First-principles data

| crystal | case | theory | remark | result |
|---|---|---|---|---|
| amorphous hydrogenated silicon carbide (a-SiC:H) containing 42 at.% hydrogen (Si<sub>40</sub>C<sub>44</sub>H<sub>60</sub> model) | reaction Si-C + CH3OH → Si-OCH3 + H-C of one molecule with one Si-C bond, at one 1.88 Å bond picked as typical, with the attacked Si bonded to 3 C and 1 Si, and the leaving C to 2 H and 2 Si at angles of 101°, 113° and 116° to the bond, in the product | r²SCAN+rVV10 | the glass is a bond-switching model | distance from the attacked Si to the leaving C 4.02 Å; distance from the attacked Si to the molecule's O 1.65 Å; distance from the molecule's O to the transferred H 2.37 Å; distance from the leaving C to the transferred H 1.08 Å |
| a-SiOCN (11 at.% H, Si<sub>40</sub>O<sub>40</sub>N<sub>18</sub>C<sub>10</sub>H<sub>14</sub> supercell) | reaction Si-C + H2S → Si-SH + H-C of one molecule with one Si-C bond, at one 1.86 Å bond picked as typical, with the attacked Si bonded to 2 O, 1 N and 1 C, and the leaving C to 2 H and 2 Si at angles of 109°, 110° and 112° to the bond, with the molecule beside it, before it reacts | r²SCAN+rVV10 | the glass is a bond-switching model | distance from the attacked Si to the leaving C 1.86 Å; distance from the attacked Si to the molecule's S 3.95 Å; distance from the molecule's S to the transferred H 1.34 Å; distance from the leaving C to the transferred H 5.80 Å |